Calculated properties

Pd3Cu (P63/mmc), (0001) surface, 6.7 Å film | r²SCAN | ⟨dNN⟩ 2.672 Å | slab thickness between the outermost nuclei 4.459 Å | minimum interatomic distance 2.665 Å
CaPtCuGa2 (I-4m2), neutral Cu_Ga defect, supercell of 25 atoms | HSE | electronic density of states near the Fermi level (within about 0.4 eV) 0.391 states/eV per atom
AgAl5 (P3m1), Cd_Al defect (site 6 of 10), 1 in every 40 substituted | GGA-PBEsol | electronic density of states near the Fermi level (within about 0.4 eV) 0.370 states/eV per atom
TaNbC2 (P31m), neutral Ta_i defect, pure-element reservoirs, 36-atom supercell | r²SCAN | defect formation energy 0.8 eV
CoNi2Cu5 (R3m), (11-20) surface, 6.2 Å film | GGA-PBEsol | magnetization M 0.4 μ_B/atom
Hf7C2N5 (I4/mmm), Ti_Hf defect (site 3 of 4), with 14.3% titanium | DFT-LDA | electronic density of states near the Fermi level (within about 0.4 eV) 0.264 states/eV per atom
Ga4Al4AsSb7 (P1), neutral V_Al defect (site 3 of 4), pure-element reservoirs, 32-atom supercell | GGA-PBEsol (remark: doubtful) | defect formation energy 2.1 eV
Fe3As (Pm-3m), (111) surface, 8.3 Å film | HSE (remark: doubtful) | workfunction 4.5 eV
AgCuF3 (Pnma), (100) slab, 8.3-Å-thick slab | GGA-PBEsol | surface energy 0.3 J m-2
AuCrTe2 (R-3m), (11-20) slab, 9.9-Å-thick slab | DFT-LDA (remark: doubtful: it includes the strain energy of another functional's geometry) | surface energy 0.6 J m-2
AgCu2PS4 (Pmn21), Cd substituting for Ag, 1 in 4 | r2SCAN+SOC (remark: doubtful: it includes the strain energy of another functional's geometry) | substitution energy E_sub 0.6 eV
Sc2PtSn (P4/mmm), (110) slab, 9.3-Å-thick slab | GGA-PBEsol | computed band-gap energy 0.0 eV
HfIrRhNi (Pmmm) | optB88-vdW | electronic density of states near the Fermi level (within about 0.4 eV) 0.877 states/eV per atom
Sr5Ag3 (Fmmm), La_Sr defect (4-fold site), 1 in every 20 substituted | r2SCAN+SOC | electronic density of states near the Fermi level (within about 0.4 eV) 0.728 states/eV per atom
Li3AlGa2O6 (C2/m) | r²SCAN (remark: doubtful: it includes the strain energy of another functional's geometry) | ΔEf -2.5 eV atom⁻¹
CoCu2Al4 (R-3m), neutral V_Al defect (next to 6 Al, 3 Co and 3 Cu), supercell of 28 atoms | r²SCAN | electronic density of states near the Fermi level (within about 0.4 eV) 0.370 states/eV per atom | DOS spin polarization near EF -14.47 % | total spin moment per cell 4.213 μ_B | highest spin moment of any atom 1.400 μ_B